Computed values

Task: estimate the r²SCAN result for Cu2AgNi2Pd in Cmmm, orthorhombic.
Answer: formation energy from the elements 0.36 eV per atom

Q: What does GGA-PBEsol give for MgIn2Se4 (magnesium indium selenide) in I-4, tetragonal?
A: The formation energy from the elements is -0.71 eV per atom.